Simulation summary

Crystal  Space group  System  Theory  Calculated bandgap [eV]
Ba₂CaS₃  P3̄m1  constrained to the Ba₂SrS₃ lattice  r2SCAN50  5.57
V₂CrN  P6₃/mmc  -  DFT-HSE06  0.00
cubic PbZrO3  Pm-3m  -  r2SCAN+rVV10  2.76
Ag2HgGeSeTe3  Cm  Cm order with 50% unlike pairs  DFT-HSE06  0.43